Computed values

compound & symmetry & case & theory & result & experimental value \\
\hline
ordered Na0.5Li0.5NbO3 & R3, No. 146 & O-site N (3-fold site), dopant: N, 16.7% & PBEsol & lattice parameter a 5.412 angstrom; cell length c 13.81 angstrom; ⟨d⟩ from the doped site to its 3 NNs 2.189 angstrom; volumetric strain based on volume per atom 3.458 % & - \\
β-silicon nitride & P6_3/m, No. 176 & (0001) slab, 5.9 Å thick layer & PBE0@PBE & conduction band minimum below the vacuum level 3.1 eV & Si3N4 (amorphous): electron affinity 2.1 eV \\